Simulation summary

We ran r2SCAN meta-GGA on In2ZnPd3Zr2 (P-4m2, No. 115) and found that its formation energy from the elements is -0.64 eV atom⁻¹.